Simulation summary

HSE06 predicts that silicon at the bismuth position in rhombohedral GeBi2Te4 [R-3m, rhombohedral] (substitution level 1/8) has a calculated maximum gap around the Fermi energy of 0.647 eV and a calculated highest occupied to lowest unoccupied eigenvalue gap of 0.000 eV. Measurements on undoped GeBi2Te4 (trigonal, R-3m) find a band gap of 0.19 eV.
mBJ predicts that hexagonal Bi2Si3O9 [P63/m, hexagonal] has a calculated maximum gap around the Fermi energy of 5.103 eV and a calculated highest occupied to lowest unoccupied eigenvalue gap of 5.103 eV.
r2SCAN predicts that chlorine at the oxygen position (site 1 of 2) in orthorhombic LaCoO3 [Pnma, orthorhombic] (Cl doping level: 8.33%) has a near-Fermi-level density of states (DOS, window half-width ≈ 0.4 eV) of 0.178 states/eV per atom, a degree of spin polarisation around E_F of -55.20 %, a total spin moment m_s of the cell of 6.987 μB and a largest local magnetic moment (spin contribution) of 2.768 μB.
rVV10 predicts that tungsten at the antimony position (site 2 of 2) in rhombohedral GeSb2Te4 [R3m, rhombohedral] (substitution level 1/8) has a total spin moment m_s of the cell of 3 μB and a largest local magnetic moment (spin contribution) of 1.735 μB.
HSEsol predicts that the (001) monoclinic BeP2 surface [P21/c, monoclinic] (3.4 Å thick film) has an E_vac − E_CBM of 4.43 eV.
PBEsol predicts that orthorhombic LiAlSe2 [Pna21, orthorhombic] has a cell volume per atom of 23.0 Å³/atom.
r2SCAN predicts that sulfur at the selenium position (site 2 of 2) in tetragonal La8GeSe7 [I4/mmm, tetragonal] (substitution level 1/14) has an a-axis length of 8.656 Å, a lattice constant c of 12.26 Å, a mean dopant-site bond length (CN = 6) of 2.988 Å and a lattice volume change on a per-atom basis of -0.604 %.
PET-OMat-S+D3(BJ) (machine-learned potential) gives rhombohedral BiSbSe2Te [R3m, rhombohedral] a VRH shear modulus G of 17.83 GPa, a Hill-averaged Young's modulus of 45.33 GPa, an elastic stiffness coefficient c11 of 65.98 GPa, an elastic stiffness coefficient c12 of 20.95 GPa, an elastic stiffness coefficient c13 of 23.84 GPa and an elastic stiffness coefficient c33 of 37.74 GPa.
PBEsol+DMFT predicts that lutetium at the gold position in tetragonal TiAu2 [I4/mmm, tetragonal] (substitution level 1/18) has a maximum long-time d-shell magnetic moment in the paramagnetic phase of 0.656 μB and a maximum equal-time d-shell moment of 1.726 μB.
r2SCAN+SOC gives rhombohedral Hf2WGa3 [R-3m, rhombohedral] a formation energy from the elements of -0.37 eV/atom.
r2SCAN+SOC gives the (11-20) rhombohedral Ti3TaC2N2 surface [R-3m, rhombohedral] (6.1 Å thick film) a near-Fermi-level density of states (DOS, window half-width ≈ 0.2 eV) of 0.478 states/eV per atom.
r2SCAN gives the (110) surface of BiSO3F [P21/m] (7.6 Å film) an E_vac − E_CBM of 2.71 eV.
EAM (force field) predicts that the (100) monoclinic Pt4Cu3Al surface [C2/m, monoclinic] (7.9 Å thick film) has an E_surf of 2.28 J/m².
LDA predicts that the (001) monoclinic KNaZnO2 surface [C2/c, monoclinic] (6.7 Å thick film) has a VBM depth below vacuum of 4.11 eV.
LDA predicts that bromine at the antimony position in AlSb (substitution level 1/16) (remark: doubtful: it includes the strain energy of another functional's geometry) has a substitution energy of 1.28 eV.
LDA gives cobalt at the gallium position in GaP (substitution level 1/27) (remark: doubtful: it includes the strain energy of another functional's geometry) a substitution energy of 1.52 eV.
HISS+SOC predicts that the (010) monoclinic BaAuSbSe3 surface [P21/m, monoclinic] (6.1 Å thick film) has a calculated band-gap energy of 1.74 eV.
r2SCAN+D3(BJ)-ATM gives germanium at the phosphorus position (site 1 of 2) in monoclinic Sr3Al2P4 [C2/c, monoclinic] (substitution level 1/16) a total spin moment m_s of the cell of 1 μB and a largest local magnetic moment (spin contribution) of 0.261 μB.
BEEF-vdW predicts that the (010) monoclinic CuIn3 surface [P21/m, monoclinic] (15.8 Å thick film) has a near-Fermi-level density of states (DOS, window half-width ≈ 0.2 eV) of 0.415 states/eV per atom.
LDA gives a (110) film of Ir2CoZn (about 8 Å thick, with Fe for the outermost Co) a magnetization M of 0.50 μB/atom.
PBEsol predicts that a neutral Al vacancy in ScFeAl2 [P4/mmm] (32-atom cell, from the pure elements) has a formation energy E_f of 3.27 eV.
r2SCAN gives potassium at the barium position in hexagonal BaPtBi [P-6m2, hexagonal] (substitution level 1/8) a substitution energy of 1.90 eV.
PBEsol predicts that arsenic at the sulfur position in tetragonal Be2SSe [I-42d, tetragonal] (substitution level 1/8) (remark: doubtful) has a total spin moment m_s of the cell of 0.331 μB and a largest local magnetic moment (spin contribution) of 0.092 μB.
r2SCAN predicts that orthorhombic LaScCo2GeSi [Imm2, orthorhombic] has a near-Fermi-level density of states (DOS, window half-width ≈ 0.4 eV) of 0.533 states/eV per atom, a VRH shear modulus G of 41.12 GPa, a Hill-averaged Young's modulus of 102.2 GPa, a ν_H of 0.242, a v_L (polycrystal) of 4.472 km s⁻¹ and a S-wave velocity of the polycrystalline material of 2.608 km s⁻¹.
r2SCAN predicts that monoclinic Ga19Pb2N9P12 [Cm, monoclinic] (dopant pair: middle) (remark: doubtful: the cells may differ in a second way, such as a distortion that only some of them made, so their differences needn't come from the stated change) has a pair interaction energy (negative = attractive) of -0.389 eV.
r2SCAN predicts that a neutral vacant phosphorus site (site 1 of 3) in rhombohedral Ga4Al2N3P3 [R3, rhombohedral] (24-atom supercell) has an average outward movement of the atoms coordinating the defect site of -0.275 Å and a displacement d_max of the most displaced host atom of 0.310 Å.
PBEsol predicts that tetragonal HfZr2NbN4 [P4/mmm, tetragonal] has a near-Fermi-level density of states (DOS, window half-width ≈ 0.2 eV) of 0.317 states/eV per atom, a VRH shear modulus G of 162.3 GPa, a Hill-averaged Young's modulus of 409.0 GPa, an elastic stiffness coefficient c11 of 502.4 GPa, an elastic stiffness coefficient c12 of 233.7 GPa and an elastic stiffness coefficient c13 of 120.3 GPa.
PBEsol gives Ir3Co [C2/m] an a-axis length of 4.638 Å, a b-axis length of 2.677 Å and a lattice constant c of 8.694 Å.
LDA gives a neutral vacant rubidium site in cubic Rb2PtH6 [Fm-3m, cubic] (36-atom supercell) a total spin moment m_s of the cell of 0.983 μB and a largest local magnetic moment (spin contribution) of 0.033 μB.
LDA gives gold at the platinum position (site 2 of 4) in monoclinic TiPt4Ni3Si8 [Pm, monoclinic] (substitution level 1/8) (remark: doubtful: it includes the strain energy of another functional's geometry) a substitution energy of 1.57 eV.
r2SCAN+SOC gives a neutral vacant barium site in cubic BaSrMg4 [F-43m, cubic] (24-atom supercell) a near-Fermi-level density of states (DOS, window half-width ≈ 0.4 eV) of 0.789 states/eV per atom.
HSE06 gives SrPb2O2Cl2 [C2/m] a calculated band-gap energy of 3.38 eV.